formula, system, theory, remark, "adsorption energy for molecular (undissociated) adsorption, negative if favorable [eV]"
Cu2O(100) with 5.6 bridging OH per nm² (a model of copper's native oxide), "bis(cyclopentadienyl)ruthenium adsorbed, 1.43 nm² cell", optB88-vdW//r2SCAN+rVV10, not checked against measurements, -0.86